{"compound": "O6RuSrTe", "space_group": "P312, No. 149", "system": "at 10 GPa", "method": "r2SCAN+D3(BJ)", "average volume per atom [Å3/atom]": 12.8}
{"compound": "Ba2HfSe4", "space_group": "I4/mmm, No. 139", "system": "+1.5% biaxial strain in the (001) plane", "method": "PET-OMAD-S+D3(BJ) (machine-learned potential)", "lowest q = 0 optical phonon frequency ν_opt (minus sign if imaginary) [1/cm]": 22.06}
{"compound": "CoTa2", "space_group": "I4/mcm, No. 140", "method": "DFT-r2SCAN", "average DOS within approximately ±0.2 eV of the Fermi level [states/eV per atom]": 0.833}
{"compound": "Cl6In2LaRb", "space_group": "R3, No. 146", "system": "+1.6% biaxial strain in the (10-10) plane", "method": "DFT-HSE06", "theoretical direct gap Eg,dir [eV]": 4.576}